With r2SCAN+rVV10, we obtain for H2S adsorbed on Ru(0001), with a full layer of H in fcc hollows (coverage 0.99 per nm², intact) a shortest nonbonded distance from adsorbate S to surface Ru of 3.84 Å and a largest change in S-H bond length on adsorption of 0.002 Å.